Calculations on Ge$_2$SiTi$_3$ (space group No. 194) with DFT-PBEsol yield a N(E) within ~0.4 eV of E$_F$ of 0.408 states/eV per atom.
With HSE06+D3(BJ), we obtain for a substitutional I impurity at the S site (site 1 of 3) in Pt$_4$S$_3$Se$_7$Ti (space group No. 156) (1 in 9) a N(E) within ~0.4 eV of E$_F$ of 0.236 states/eV per atom.